Simulation summary

PBEsol predicts that tetragonal InBN₂ [No. 122] (remark: doubtful: two programs disagree under PBEsol) has a hole conductivity effective mass (directional harmonic mean) of 0.489 mₑ.